DFT results

perovskite phase of SrZrO₃, relaxed to zero stress, Pnma symmetry, referred to the pseudocubic cell with a ≤ b ≤ c
functional: DFT-LDA
remark: the same calculation in PBEsol on the r2SCAN+rVV10 structure missed its lab check
optical dielectric constant along the a axis: 4.64
ion-clamped dielectric constant along b: 4.68
c-axis electronic dielectric constant: 4.68

amorphous 4:1:1 indium-gallium-zinc oxide, O atom (bonded to 3 In and 1 Ga; 3.68 Å from the defect) at an O vacancy holding two H (charge 0; as two H on metals; the missing O was bonded to 2 In, 1 Ga and 1 Zn; nearest metals Ga at 2.0 Å, In at 2.4 Å, Zn at 2.4 Å, In at 2.5 Å and In at 3.2 Å)
functional: r2SCAN meta-GGA
remark: such values missed their lab check; a learned potential made the glass
¹⁷O quadrupole coupling constant (C_Q): 3.99 MHz
asymmetry parameter η of the electric field gradient tensor: 0.39